PET-MAD-S 1.6+D3(BJ) (machine-learned potential) gives a 2D sheet of tantalum nickel sulfide (Ta₂NiS₅) (space group Cmcm, orthorhombic) (2 monolayers) an energy of cleavage of 0.43 J/m^2.
DFT (PBEsol) gives a Cd(In) center (site 2 of 2) in InAlAs₂ (space group R3m, rhombohedral) (doped with 12.5% cadmium) a unit-cell parameter a of 4.139 Å, a length of lattice vector c of 41.05 Å, an average of the 4 shortest interatomic distances from the doping site of 2.592 Å and a ΔV/V (per-atom volumes) of -0.435 %.
DFT (PBEsol) gives the (11-20) surface of CdMgSSe (space group P3m1) (6.3 Å film) a surface energy σ of 0.45 J/m^2.
MACE-MPA-0 (machine-learned potential) predicts that Mn₃Pd₃Si₂Ge (space group P6̄, hexagonal) has a formation energy per atom of -0.41 eV atom⁻¹.